Computed values

* gas-phase reaction between B(CH3)3 and atomic H yielding B(CH2)(CH3)2 and H2 by abstraction: CCSD(T)//ωB97X-D3(BJ) (remark: the same calculation in ωB97M-V missed its lab check on activation energies) enthalpy of the doublet transition state relative to the separated reactants at 298 K 25.0 kJ/mol
* addition reaction CrO2Cl2 + H2O → CrO(OH)2Cl2 in the gas phase: PBE0-D3(BJ)//ωB97X-D3(BJ) (remark: not checked against measurements) activation enthalpy at 298 K relative to the separated reactants on the singlet surface 125.5 kJ/mol
* gas-phase abstraction Ru(C6H6)(chd) + NH2 → Ru(cyclo[CH2CHCHCHCHCH])(C6H6) + NH3, chd: 1,3-cyclohexadiene: ωB97M-V//ωB97X-D3(BJ) (remark: this method missed its lab check on activation energies) enthalpy of the doublet transition state relative to the separated reactants at 298 K 11.4 kJ/mol
* protonolysis reaction IrF6 + (CH3)3CNH2 → Ir((CH3)3CNH)F5 + HF in the gas phase: PBE0-D3(BJ)//ωB97X-D3(BJ) (remark: the same calculation in ωB97M-V missed its lab check on activation energies; strong spin-orbit coupling is left out) enthalpy of the doublet transition state relative to the separated reactants at 298 K 45.6 kJ/mol
* gas-phase reaction MoCp2 + SiH3OH → MoH(OSiH3)Cp2, second reactant: a molecular model of a lone silanol, in its smallest model; surface modeled: silica: ωB97M-V//ωB97X-D3(BJ) (remark: not checked against measurements) activation enthalpy at 298 K relative to the separated reactants on the singlet surface 38.8 kJ/mol
* the gas-phase reaction WBr4 + H2 → WHBr3 + HBr: ωB97M(2)//ωB97M-V (remark: not checked against measurements; oxidative addition wasn't searched) enthalpy of activation at 298 K (one step, relative to separated reactants) 117.0 kJ/mol
* gas-phase reaction Ru(EtCp)Me(CO)2 + H2 → RuHMe(CO)2 + EtCpH: CCSD(T)//PBE0-D3(BJ) (remark: not checked against measurements; the saddle lies below the separated products; oxidative addition wasn't searched) enthalpy of activation at 298 K (one step, relative to separated reactants) 243.2 kJ/mol
* gas-phase reaction HfCp2Me2 + HF → HfCp2MeF + CH4: CCSD(T)//PBE0-D3(BJ) (remark: not checked against measurements; the reactants first form a complex; the barrier from the reactants' complex may be much higher) enthalpy of activation at 298 K (one step, relative to separated reactants) 5.1 kJ/mol